Computed values

HSE06 hybrid DFT gives the (010) In4Bi surface in C2/m (thickness t = 7.0 Å) (remark: doubtful: it includes the strain energy of another functional's geometry) a surface energy of 0.31 J m-2. AM05 gives the (001) surface of TiPtAu in P4/nmm (8.5 Å film) (remark: doubtful: it includes the strain energy of another functional's geometry) a surface energy of 2.04 J m-2. r2SCAN meta-GGA predicts that the (100) PtSnTe surface in Pca2_1 (thickness t = 9.7 Å) has a surface energy of 0.83 J m-2. r²SCAN+SOC gives the (010) surface of Ru3Ga2Al in Cmmm (6.3 Å film) a surface energy of 1.86 J m-2. DFT (PBEsol) gives the (11-20) InAl3N2As2 surface in P3m1 (thickness t = 5.5 Å) a surface energy of 0.67 J m-2. r2SCAN meta-GGA gives the (110) Ba2Ta2O7 surface in C2/m (thickness t = 18.6 Å) a surface energy of 0.49 J m-2. DFT (PBEsol) gives the (001) LaPdGe2 surface in Cmcm (thickness t = 6.6 Å) a surface energy of 1.16 J m-2. DFT (PBEsol) predicts that the (100) PbTe2 surface in I4/mcm (thickness t = 10.3 Å) has a surface energy of 0.32 J m-2.